Computed values

single Cd atom on freestanding pristine monolayer ZrS2 in the 1T phase, activated state for permeation through the membrane by r²SCAN+rVV10 (remark: the spin state depends on the k-mesh) -> Hirshfeld spin population of Cd, N↑ − N↓ 0.01 μ_B, total spin magnetic moment 2 μ_B
single Cd atom on freestanding pristine monolayer HfSe2 in the 1T phase, activated state for permeation through the membrane by r²SCAN+rVV10 (remark: the spin state depends on the k-mesh) -> Hirshfeld spin population of Cd, N↑ − N↓ 0.01 μ_B, total spin magnetic moment 2 μ_B